Computed values

In4AlP4Sb (#160) (uniaxially strained by +0.5% along [0001]) was studied in GFN1-xTB (tight binding), where its mean atomic volume equals 26.5 Å³/atom. CsRb2MnO4 (#121) (at 1 GPa) was studied in HSE06, where its mean atomic volume equals 21.2 Å³/atom.